Crystal  Symmetry  Case  experiment  Functional  Remark  Result
AgZrBa4O8  Cmmm  -  -  r2SCAN  -  theoretical band gap 0.0 eV
C5H8NO3PS  P21/c  -  -  rVV10  -  lowest optical phonon at the zone centre (negative if imaginary) 52.17 cm⁻¹
Ni5Pt2Co  I4/mmm  -1.5% uniaxial strain along [001]  -  r2SCAN+SOC  -  density of states within about 0.2 eV of the Fermi level 0.980 states/eV per atom; largest spin moment on one atom 2.094 μB; largest orbital moment on one atom, in size 0.064 μB
SnTi4S10  C2/m  +1.2% biaxial strain in the (001) plane  -  PET-MAD-S 1.6+D3(BJ) (machine-learned potential)  -  energy relative to the unstrained cell 1.819 meV/atom; mean in-plane stress, positive in tension 1.120 GPa
Mg2PbSe2Te  Immm  +2.25% uniaxial strain along [001]  -  GLLB-SC  -  hole mass (harmonic mean over directions) 0.160 m_e
TaTiCo6  Pmm2  -  -  r2SCAN  doubtful  density of states within about 0.2 eV of the Fermi level 0.768 states/eV per atom; spin polarisation near the Fermi level -46.49 %; largest spin moment on one atom 1.613 μB
BaAuAg  C2/m  -2.25% uniaxial strain along [100]  -  r2SCAN  -  volume 28 Å³/atom
NpH3  P-3m1  +1.2% biaxial strain in the (0001) plane  -  PBEsol  -  strain normal to the (0001) plane -0.398 %
BiCoLa4Sb  Amm2  +1.5% uniaxial strain along [100]  -  r2SCAN  -  longest distance from La to its first shell of neighbours 2.948 Å; mean transverse strain -0.305 %
AlZr3Se  Cmcm  -  -  HSEsol  -  theoretical band gap 0.0 eV
Ni3Pd2Al  C2/m  on the lattice of Ni3Cu2Al  -  r2SCAN  -  mean distance to the nearest neighbour 2.404 Å; mean distance from the Pd site to its 14 nearest neighbours 2.598 Å
BiGa4Nb4Sb3  I4mm  -  -  PBEsol  -  volume 19 Å³/atom
C4H10N4S2  P-1  at 4 GPa  -  rVV10  doubtful  mean electron mass 2.22 m_e
Mn3Ge  P63/mmc  -  Mn3Ge (D0_22, I4/mmm): saturation moment per atom 0.23 μB (298 K, composition Mn3.4Ge)  r2SCAN  -  net moment 2.6 μB/atom
Cs4Pd2Te3Se  Cmc21  Cm order with 50% unlike pairs  -  PBEsol  -  volume 35 Å³/atom
AuGe4P2  C2/m  -  -  SG4  -  theoretical band gap 0.0 eV
GaFe4V3  Pmmm  -  -  rVV10  -  density of states within about 0.2 eV of the Fermi level 0.935 states/eV per atom; spin polarisation near the Fermi level 55.77 %; shear modulus (Hill average) 86.49 GPa; Young's modulus (Hill average) 228.7 GPa; largest spin moment on one atom 1.225 μB; magnetocrystalline anisotropy (positive for an easy axis) -0.005 meV/atom
NiCo2IrSi4  Pmmm  -  -  PBEsol  -  energy of formation -0.4 eV/atom
Ni4RhTa  F-43m  -  -  PET-OMat-S (machine-learned potential)  -  lowest optical phonon at the zone centre (negative if imaginary) 109.2 cm⁻¹
CdSbSe2Cl  C2/m  on the lattice of CdSbS2Cl  -  HSE06  -  theoretical smallest direct gap 2.092 eV; shear modulus (Hill average) 19.45 GPa; Young's modulus (Hill average) 50.96 GPa; Poisson's ratio (Hill average) 0.310; longitudinal speed of sound in a polycrystal 3.505 km/s; transverse speed of sound in a polycrystal 1.838 km/s
Mg3RuPd2Ge3  P-62m  -  -  PBEsol  without LO-TO splitting  top optical phonon 277 cm-1
TiRhPtCu  Pmmm  at 6 GPa  -  r2SCAN+SOC  -  volume 13 Å³/atom
Al5CoGd  P4/mmm  -  -  HSE06  -  theoretical band gap 0.0 eV
Al4NiTi  F222  -  -  MS1  -  density of states within about 0.2 eV of the Fermi level 0.725 states/eV per atom